crystal	space group	theory	calculated smallest direct gap [eV]
Sr3Ba3As2PBr3	Cm, No. 8	HSE06 hybrid DFT	2.116